Computed values

Task: estimate the r2SCAN+rVV10//rev-vdW-DF2 result for CH<sub>3</sub>CH<sub>2</sub>I adsorbed on Rh(111) precovered with 1.3 hfac per nm² (1.57 nm² cell, hfac: hexafluoroacetylacetonate) (remark: the same calculation in rev-vdW-DF2 missed its lab check on clean surfaces; the slab's lower magnetic state isn't used).
Answer: adsorption energy E<sub>ads</sub> (negative = bound) -1.82 eV

Task: estimate the optB88-vdW//rev-vdW-DF2 result for Al(N(CH<sub>3</sub>)<sub>2</sub>)3(ads) on Ni<sub>2</sub>Al<sub>3</sub>(10-11) (Al termination) (remark: the same calculation in rev-vdW-DF2 missed its lab check).
Answer: adsorption energy E<sub>ads</sub> (negative = bound) -3.27 eV and formation energy relative to Al(s), CH<sub>4</sub>(g), NH<sub>3</sub>(g) and H<sub>2</sub>(g) 1.36 eV

Task: estimate the HSE06-D3//r2SCAN+rVV10 result for MgCp2 adsorbed on bare hexagonal La2O3(0001) (coverage 0.83 per nm², intact) (remark: not checked against measurements; partly dissociated, with a bond stretched by over 18%).
Answer: adsorption energy (negative if bound) -1.67 eV

Q: What does HSE06-D3//r2SCAN+rVV10 give for Si<sub>2</sub>Cl<sub>6</sub> adsorbed on Si<sub>0.5</sub>Ge<sub>0.5</sub>(100) terminated by OH at every dimer Si and H at every dimer Ge, on alternating sides of the row (coverage 0.82 per nm², intact) (remark: not checked against measurements; one random arrangement of the alloy)?
A: The adsorption energy (negative if bound) is -0.76 eV.